Calculated properties

When Ge₃Pt₄SiTi₄ in Pmm2, No. 25 is calculated with r²SCAN, the ΔEf is -1.00 eV atom⁻¹.

When AlGaSbBi in I212121 is calculated with HSE, the ΔEf is -0.14 eV atom⁻¹.

When Cu₂PtTi in Cmcm, No. 63 is calculated with GGA-PBEsol, the ΔEf is -0.41 eV atom⁻¹.

When IO₂PbSb in Cmcm, No. 63 is calculated with MACE-MPA-0+D3(BJ) (machine-learned potential), the ΔEf is -1.37 eV atom⁻¹.

We ran GGA-PBEsol on HgMg₃O₄ in Cmmm, No. 65 and found that its ΔEf is -2.06 eV atom⁻¹.

We ran PET-OMAD-S (machine-learned potential) on GaGeSrZn₂ in I4mm, No. 107 and found that its ΔEf is -0.41 eV atom⁻¹.

We ran LDA on Ge₄PbSSe₄ in R3m, No. 160 (remark: doubtful: it includes the strain energy of another functional's geometry) and found that its ΔEf is -0.32 eV atom⁻¹.

We ran PET-OMat-S (machine-learned potential) on AsTe₂Y₃ in P-3m1, No. 164 and found that its ΔEf is -1.45 eV atom⁻¹.

When YHSeS in Pm is calculated with LDA, the ΔEf is -1.38 eV atom⁻¹.

When AuGeMn₂ in P4/mmm, No. 123 is calculated with r²SCAN, the ΔEf is -0.15 eV atom⁻¹.

We ran vdW-DF2 on BeSe₄Zn₃ in Pm, No. 6 and found that its ΔEf is -0.74 eV atom⁻¹.

When RhTa₃ in Pm-3n, No. 223 is calculated with r2SCAN-L, the ΔEf is -0.31 eV atom⁻¹.

When Cl₆NaRh in R-3, No. 148 is calculated with HSE, the ΔEf is -0.63 eV atom⁻¹.

When Br₆CsSbZn in P312, No. 149 is calculated with r²SCAN, the ΔEf is -1.20 eV atom⁻¹.

When AgNi₄ in R-3m, No. 166 is calculated with AM05, the ΔEf is 0.17 eV atom⁻¹.

We ran GGA-PBEsol on NaMoAl2F6 in Fm-3m and found that its ΔEf is -1.82 eV atom⁻¹.

When CuGa₂InLa in I-4m2, No. 119 is calculated with GGA-PBEsol, the ΔEf is -0.47 eV atom⁻¹.

Experiment gives LiN3 (C2/m) a formation enthalpy of 0.0282 eV/atom (298 K). When lithium azide in I4/mcm, No. 140 is calculated with LDA (remark: doubtful: it includes the strain energy of another functional's geometry), the ΔEf is -0.32 eV atom⁻¹.

When Al₇AuCa₂ in P4mm, No. 99 is calculated with SG4, the ΔEf is -0.33 eV atom⁻¹.

We ran HSE on AcNa₂Te₄Y in P2/m, No. 10 (remark: doubtful: it includes the strain energy of another functional's geometry) and found that its ΔEf is -1.57 eV atom⁻¹.

We ran r²SCAN on As₂Mg₄PRb in P4/mmm, No. 123 and found that its ΔEf is -0.81 eV atom⁻¹.

We ran r²SCAN on KAlSbH in R3m and found that its ΔEf is -0.45 eV atom⁻¹.

When Ag₂HfI₆ in R-3, No. 148 is calculated with rVV10, the ΔEf is -0.91 eV atom⁻¹.

When Ir₂Si₃ in P-3m1, No. 164 is calculated with OFR2, the ΔEf is -0.42 eV atom⁻¹.

We ran r²SCAN on BeHg₄S₄Te in Imm2, No. 44 and found that its ΔEf is -0.32 eV atom⁻¹.

When CaGa₄YZn₂ in Amm2, No. 38 is calculated with PET-OMat-S (machine-learned potential), the ΔEf is -0.43 eV atom⁻¹.

We ran rVV10 on BaGe₂Zn₂ in Fmmm, No. 69 (remark: doubtful: it includes the strain energy of another functional's geometry) and found that its ΔEf is -0.38 eV atom⁻¹.

We ran r²SCAN on AgAlCdS₃ in Cm, No. 8 and found that its ΔEf is -0.87 eV atom⁻¹.

We ran GGA-PBEsol on Ag₂O₄Rb₂Th in C2/m, No. 12 and found that its ΔEf is -1.73 eV atom⁻¹.

We ran RPA@r2SCAN on AuF₆Fe in R-3, No. 148 and found that its ΔEf is -1.57 eV atom⁻¹.

We ran r2SCAN+D3(BJ) on BaOBr in C2/m and found that its ΔEf is -2.36 eV atom⁻¹.

When AsSeTa in Pbcm, No. 57 is calculated with LDA (remark: doubtful: it includes the strain energy of another functional's geometry), the ΔEf is -0.43 eV atom⁻¹.